{"formula": "AgRbF6", "sg": "No. 166", "case": "under 1.5 GPa pressure", "xc": "DSH", "theoretical smallest direct gap [eV]": 6.523}
{"formula": "Ga2Si2S3O3", "sg": "P1", "case": "on the lattice of Al2Si2S3O3", "xc": "DD-r²SCANH", "theoretical smallest direct gap [eV]": 3.642}
{"formula": "ordered Sr0.5Ca0.5O", "sg": "No. 166", "case": "(11-20) plane strained biaxially by -4.5%, remaining dimensions unchanged", "xc": "LDA (VWN)", "theoretical smallest direct gap [eV]": 3.253}
{"formula": "BiLiSr", "sg": "No. 109", "xc": "HSE06", "theoretical smallest direct gap [eV]": 0.967, "hole eff. mass (directional harmonic avg.) [m0]": 0.580}
{"formula": "ordered Au2Sn0.5Si0.5S3", "sg": "No. 8", "xc": "optB86b-vdW", "remark": "doubtful: it relaxed to a cell whose proportions differ from the given one's by over 8%", "theoretical smallest direct gap [eV]": 0.871}
{"formula": "germanium(II) fluoride", "sg": "No. 19", "xc": "HSE06", "theoretical smallest direct gap [eV]": 5.627}
{"formula": "B2AsSb", "sg": "No. 160", "case": "+0.8% equibiaxial strain in (0001)", "xc": "HSE06", "theoretical smallest direct gap [eV]": 1.978}
{"formula": "ZrCaH6", "sg": "No. 225", "xc": "DD-r²SCANH", "theoretical smallest direct gap [eV]": 5.390}
{"formula": "PbIrZrLi", "sg": "No. 216", "case": "lattice fixed to that of LiZrIrSn", "xc": "HSE06", "theoretical smallest direct gap [eV]": 2.633}
{"formula": "Cd2PbRb2Se4", "sg": "No. 12", "case": "under uniaxial strain of +3% in the [010] direction, other dimensions fixed", "xc": "WC", "theoretical smallest direct gap [eV]": 1.825}
{"formula": "ordered In0.25Ga0.75P0.75Sb0.25", "sg": "No. 160", "xc": "HSE06", "theoretical smallest direct gap [eV]": 0.332, "hole eff. mass (directional harmonic avg.) [m0]": 0.171}
{"formula": "YCdRbBr5Cl", "sg": "No. 1", "case": "under uniaxial strain of +2% in the [001] direction, other dimensions fixed", "xc": "PBEsol", "theoretical smallest direct gap [eV]": 3.356}